a-Ge–Se (11 at.% Ge and 89 at.% Se) by r2SCAN with HSE06's shift (remark: a learned potential made the glass; this method failed a lab check: Tauc gap, between like materials) -> theoretical Tauc gap 1.613 eV
a-Si-Al-O-N (cation ratio Si:Al = 65:35, N/(N+O) = 0.22) by r2SCAN+rVV10 (remark: a learned potential made the glass; this method failed its lab check; its conductivities tend to be low) -> Allen-Feldman thermal conductivity at 100 K 0.473 W/m·K, Allen-Feldman thermal conductivity at 150 K 0.712 W/m·K, Allen-Feldman thermal conductivity at 200 K 0.888 W/m·K, Allen-Feldman thermal conductivity at 250 K 1.02 W/m·K, Allen-Feldman thermal conductivity at 400 K 1.24 W/m·K, Allen-Feldman thermal conductivity at 500 K 1.32 W/m·K
a-LaO (atomic ratio La:O = 40:60), N interstitial defect, site-averaged by HSE06 (remark: this method missed its lab check; a learned potential made the glass) -> vertical transition level (-2 → -1) relative to the valence band maximum 0.71 eV, Ec − E_vert(-2→-1) 4.07 eV, vertical transition level (-2 → -3) relative to the valence band maximum 3.68 eV, Ec − E_vert(-2→-3) 1.10 eV, vertical transition level (-3 → -2) relative to the valence band maximum 1.32 eV, Ec − E_vert(-3→-2) 3.46 eV
amorphous Zr48Ta29Al18Si5 oxide by r2SCAN+rVV10 (remark: a learned potential made the glass; this method failed its lab check; its conductivities tend to be low) -> Allen-Feldman thermal conductivity at 600 K 1.02 W/m·K
a-Ge–Si–Te (27 at.% Ge, 37 at.% Si and 36 at.% Te) by r2SCAN+rVV10 (remark: a learned potential made the glass; this method failed its lab check; its conductivities tend to be low) -> Allen-Feldman thermal conductivity at 600 K 0.175 W/m·K
a-Si-Zr-O-N (cation ratio Si:Zr = 88:12, N/(N+O) = 0.72) by r2SCAN+rVV10 (remark: a learned potential made the glass) -> phonon heat capacity Cv(100 K) in the harmonic approximation 0.173 J g⁻¹ K⁻¹, phonon heat capacity Cv(150 K) in the harmonic approximation 0.308 J g⁻¹ K⁻¹, phonon heat capacity Cv(200 K) in the harmonic approximation 0.431 J g⁻¹ K⁻¹, phonon heat capacity Cv(250 K) in the harmonic approximation 0.537 J g⁻¹ K⁻¹, phonon heat capacity Cv(300 K) in the harmonic approximation 0.626 J g⁻¹ K⁻¹, phonon heat capacity Cv(400 K) in the harmonic approximation 0.760 J g⁻¹ K⁻¹
amorphous Ni–Ti alloy (65 at.% Ni and 35 at.% Ti) by r²SCAN (remark: a learned potential made the glass; some cells are partly ordered) -> density ρ 7.32 g/cc
amorphous indium magnesium oxide (Mg/(In+Mg) = 0.15) by r2SCAN+rVV10 (remark: a learned potential made the glass) -> density ρ 6.42 g/cc
a-As–Se–S (7 at.% As, 24 at.% Se and 69 at.% S) by r2SCAN+rVV10 (remark: a learned potential made the glass) -> mean Born charge of As 1.51 e, mean Born charge of S -0.18 e, mean Born charge of Se 0.07 e
a-AlHfOx (Al:Hf = 60:40) by r2SCAN+rVV10 (remark: a learned potential made the glass) -> density ρ 6.22 g/cc
amorphous Ge39As7Te30Se24 by r²SCAN (remark: a learned potential made the glass) -> static relative permittivity 18.761
a-HfO (atomic ratio Hf:O = 33.3:66.7), Te-for-Hf substitution, site-averaged by HSE06 (remark: this method failed its lab check; a learned potential made the glass) -> (0/+2) level relative to the valence band maximum 2.20 eV, (0/+2) level's depth below the conduction band minimum 3.42 eV